{"formula": "Y6GeTe3Se2", "sg": "C2/m", "xc": "SevenNet-0 (machine-learned potential)", "remark": "without LO-TO splitting", "highest phonon wavenumber at q = 0 (without LO–TO splitting) [1/cm]": 209}
{"formula": "trigonal ScPd₂AgGa₂", "sg": "P3̄m1", "case": "neutral Pd_Ga, 36 atoms per supercell", "xc": "HSE06 hybrid DFT", "density of states within about 0.4 eV of the Fermi energy [states/eV per atom]": 0.331}
{"formula": "InSbSe", "case": "Pb_Sb (site 2 of 2) in a sheet, 1-in-12 replacement", "xc": "HSEsol", "theoretical largest eigenvalue gap in the neighborhood of the Fermi level [eV]": 1.081, "theoretical occupied-unoccupied gap [eV]": 0.585, "total spin magnetic moment of the cell [μ_B]": 1, "maximum local spin moment [μ_B]": 0.150}
{"formula": "1T-NbS2", "sg": "P-3m1", "xc": "HSE06+D3(BJ)", "density of states within about 0.4 eV of the Fermi energy [states/eV per atom]": 0.421}
{"formula": "Ag3AsS4", "sg": "Pmn21", "case": "Re substituting for As, 1 in 4", "xc": "r2SCAN meta-GGA", "remark": "doubtful: two programs disagree under PBEsol", "maximum local spin moment [μ_B]": 0.939}
{"formula": "ramsdellite-type TiO₂ (100)", "case": "film 4.7 angstroms in thickness", "xc": "HSE06 hybrid DFT", "E_vac − E_CBM [eV]": 4.3, "experiment": "TiO2 (phase not stated): electron affinity = 4.2 eV (approximate, solar cell photoanode)"}
{"formula": "tetragonal Sc₂PdCu₂ (100)", "sg": "I4/mmm", "case": "film 9.9 angstroms in thickness", "xc": "PET-OMat-S (machine-learned potential)", "surface energy γ [J/m2]": 1.6}
{"formula": "rhombohedral NaF₃", "sg": "R3̄m", "xc": "SevenNet-l3i5 (machine-learned potential)", "lowest zone-centre optic mode frequency (negative when imaginary) [1/cm]": 162.8}
{"formula": "ZrAu2Ga", "sg": "Fm-3m", "case": "(110) surface, 4.6 Å film", "xc": "r2SCAN meta-GGA", "average nearest-neighbor distance [Å]": 2.796, "extent of the slab's atomic coordinates along the surface normal [Å]": 2.819, "smallest interatomic separation [Å]": 2.737}
{"formula": "cubic Li₂O", "sg": "Fm3̄m", "case": "Ru_Li, 1-in-32 replacement", "xc": "Hartree-Fock", "total spin magnetic moment of the cell [μ_B]": 3, "maximum local spin moment [μ_B]": 2.532}
{"formula": "Cu2Te2O5Cl2", "sg": "P-4", "case": "S substituting for Cl, 1 in 8", "xc": "r2SCAN+D4", "remark": "not the ground state; doubtful: it includes the strain energy of another functional's geometry", "ΔE_sub [eV]": 2.4}
{"formula": "cubic TiNbWAl (110)", "sg": "F4̄3m", "case": "film 9.0 angstroms in thickness", "xc": "HSE06 hybrid DFT", "remark": "doubtful: it includes the strain energy of another functional's geometry", "surface energy γ [J/m2]": 2.4}
{"formula": "monoclinic HfTiPt₂Se₈", "sg": "C2", "case": "2D sheet, 1 layer thick", "xc": "HISS", "theoretical bandgap [eV]": 1.6}
{"formula": "orthorhombic Pd₅Au₂Ag", "sg": "Pbam", "case": "neutral Ag_Au, 32 atoms per supercell", "xc": "DFT-LDA", "density of states within about 0.4 eV of the Fermi energy [states/eV per atom]": 1.126}
{"formula": "cubic NH₄At", "sg": "P4̄3m", "xc": "DFT-LDA", "theoretical bandgap [eV]": 4.7}
{"formula": "Zr4Ru", "sg": "I4/m", "case": "neutral Ru vacancy, 25-atom cell", "xc": "N12", "density of states within about 0.4 eV of the Fermi energy [states/eV per atom]": 1.154}